DFT results

InGa5As6 (Cm), (010) slab, film 18.6 angstroms in thickness | HSE06+D3(BJ) (remark: doubtful: the result may owe much to the strain of another method's geometry) | computed E_gap: 1.24 eV